Calculated properties

The ligand transfer F* + B(CH3)3 → CH3* + BF(CH3)2, which hands CH3 to a top Si atom (originally bonded to 3 O and 1 F) on F-covered amorphous SiO2 (4.1 F atoms/nm²) (surface area of 1.45 nm² per cell) was studied in ωB97M-V//r2SCAN+rVV10 (remark: r2SCAN+rVV10 missed its lab check on barriers; one patch of a glass that a learned potential made; the surface is metastable, as it has a lower form), where its activation barrier relative to the adsorbed state equals 2.04 eV, its saddle-point energy relative to the separated reactants equals 1.54 eV, its barrier for the reverse step, starting from the adsorbed products equals 2.25 eV and its maximum energy climb along the path through desorption, from any state to a later one equals 2.04 eV.